Task: estimate the r2SCAN+rVV10 result for GaAsHBr [P3m1].
Answer: total magnetic moment per atom 0.00 μB per atom

Q: What does r2SCAN meta-GGA give for a Ti3ZnN2(0001) slab [P6_3/mmc]?
A: The surface energy is 1.92 J/m^2.

Q: What does r2SCAN meta-GGA give for Al6Au2Pt [I4/mcm]?
A: The ΔEf is -0.35 eV atom⁻¹.

Task: estimate the r2SCAN+U result for delafossite copper indium oxide.
Answer: modulus of rigidity (G) 39 GPa and elastic modulus (E) 106 GPa

Q: What does r2SCAN meta-GGA give for NbSr2O4 [I4/mmm]?
A: The ρ is 5.40 g/cm^3, the energy of cohesion is 6.10 eV atom⁻¹ and the total density of states (TDOS) at EF is 0.23 per eV per atom.

Q: What does r2SCAN meta-GGA give for Ti2VN3 [P-3m1]?
A: The largest atom-resolved magnetic moment is 1.35 μB, the volume magnetization μ0M is 0.00 T, the abs(P(EF)) is 0.00 % and the magnetic energy difference ΔE = E_other − EFM (lowest-energy other order) is -186 meV per magnetic atom.

Q: What does r2SCAN meta-GGA give for BeMgSiO4 [Pnma]?
A: The average volume per atom is 9.9 Å3/atom.

Task: estimate the r2SCAN meta-GGA result for PaMn2 [Fd-3m].
Answer: average volume per atom 16.4 Å3/atom

Task: estimate the at 0 K, r2SCAN+rVV10 result for SnSr3BaSeS4 [P1].
Answer: largest clamped electro-optic coefficient 29.58 pm/V, clamped n³r along the optimal direction 372.3 pm/V and highest ratio of constant-strain n³r to relative permittivity along the field 21.59 pm/V

Task: estimate the HSE06 hybrid DFT result for AlGaGe2Si4Te2 [R3m].
Answer: theoretical E_gap 1.20 eV

Q: What does r2SCAN+rVV10 give for AlCsSb4 [Pnma]?
A: The modulus of rigidity (G) is 17 GPa and the elastic modulus (E) is 41 GPa.

Task: estimate the vdW-DF-cx result for SnLa2Te7 [Cmmm].
Answer: ρ 6.76 g/cm^3, formation energy with respect to competing phases 26 meV per atom and total density of states (TDOS) at EF 0.33 per eV per atom